[PBEsol ΔSCF on r²SCAN geometries] rhombohedral perovskite LaAlO3, defect pair of Hf at the Al position and a H interstitial defect, charge 0, atom: Hf with 1 H at 1.88 Å and 6 O at 2.02 to 2.10 Å, part of the defect (remark: such values missed their lab check, which had only other elements; the frozen core may make Hf's shifts 10 to 20% too large): core-level Hf 4f binding-energy shift (relative to Hf on Al's site at charge +1) = -0.41 eV
[r²SCAN ΔSCF on HSE06 geometries] m-phase HfO2(001) on an amorphous SiO2 layer, Hf atom (bonded to 6 O at 1.95 to 2.32 Å; 3.4 Å from the defect's centre; 1.4 Å into the monoclinic HfO2 from the interface) at an O vacancy with added 2 H (charge +4; 0.1 Å into the amorphous SiO2 from the interface) in a stack (remark: atoms' shifts narrowly missed their lab check; one small model of the interface; the passivant doesn't stay bonded at the defect; a final state kept from drawing electrons into an empty level; the frozen core made Hf's shifts 21% too large in test molecules): core-level Hf 4f binding-energy shift (relative to the mean line inside the monoclinic HfO2 without the defect) = 1.88 eV
[PBEsol ΔSCF on HSE06 geometries] (001)Si/HfSiO4 structure, Hf atom (bonded to 4 O at 1.92 to 2.27 Å and 1 Si at 2.81 Å; 2.0 Å from the defect's centre; 1.6 Å into the amorphous HfSiO4 from the interface) at an O vacancy (charge 0; 2.8 Å into the amorphous HfSiO4 from the interface) in a stack (remark: atoms' shifts narrowly missed their lab check; one small model of the interface; includes a wider rearrangement of the stack; atoms move off their sites; without the defect, a final state kept from drawing electrons into an empty level; a final state kept from drawing electrons into an empty level; the frozen core made Hf's shifts 21% too large in test molecules): core-level Hf 4f binding-energy shift (relative to the same atom without the defect) = -0.49 eV, initial-state part of the Hf 4f shift (relative to the same atom without the defect) = -0.24 eV, final-state (screening) part of the Hf 4f shift (relative to the same atom without the defect) = -0.25 eV
[HSE06 ΔSCF] orthorhombic Hf0.5Zr0.5O2(100) on amorphous SiO2, Hf atom (bonded to 5 O at 1.94 to 2.16 Å; 2.3 Å from the defect's centre; 1.0 Å into the orthorhombic Hf0.5Zr0.5O2 from the interface) at an O vacancy (charge +2; 0.6 Å into the amorphous SiO2 from the interface) in a stack (remark: atoms' shifts narrowly missed their lab check; one small model of the interface; the alloy is an ordered stand-in; includes a wider rearrangement of the stack; atoms move off their sites; the frozen core made Hf's shifts 21% too large in test molecules): core-level Hf 4f binding-energy shift (relative to the mean line inside the orthorhombic Hf0.5Zr0.5O2 without the defect) = 0.69 eV
[HSE06 ΔSCF on r²SCAN geometries] wurtzite AlN, defect pair of B at the Al position and Hf at the Al position, charge -1, atom: Hf with 4 N at 2.02 to 2.16 Å and 1 B at 2.35 Å, part of the defect (remark: such values missed their lab check, which had only other elements; the ground state's spin is unsure; the frozen core may make Hf's shifts 10 to 20% too large): core-level Hf 4f binding-energy shift (relative to Hf on Al's site at charge +1) = -1.89 eV